Calculations on In$_{3}$AlN$_{3}$As [Pm] (-2.4% isotropic strain within the (100) plane) with DFT-PBEsol yield an E$_{strained}$ − E$_{unstrained}$ of 14.00 meV/atom. Calculations on AgGe$_{2}$Te$_{3}$ [C2/c] (+2% isotropic strain within the (010) plane) with CHGNet 0.3.0 (machine-learned potential) yield an E$_{strained}$ − E$_{unstrained}$ of 1.572 meV/atom and a mean in-plane stress (negative in compression) of 0.497 GPa. With PET-MAD-S 1.6 (machine-learned potential), we obtain for HfMoN$_{2}$ [P$\bar{6}$m2] (-0.75% isotropic strain within the (10$\bar{1}$0) plane) an E$_{strained}$ − E$_{unstrained}$ of 1.524 meV/atom and a mean in-plane stress (negative in compression) of -3.135 GPa. Calculations on Mo3Cr2 [P4/mmm] (-1.2% uniaxial strain along [001]) with PET-OMat-S (machine-learned potential) yield an E$_{strained}$ − E$_{unstrained}$ of 2.264 meV/atom and a uniaxial tensile stress (negative in compression) of -4.308 GPa.